Computed values

compound  symmetry  system  functional  remark  ⟨dNN⟩ (dopant site, 6-fold coordination) [Å]
Sn3PbSe4  Pm-3m  Ge substituting for Pb, 1 in 4  r2SCAN meta-GGA  doubtful: the cell's symmetry or starting geometry may have kept it from a lower structure  2.895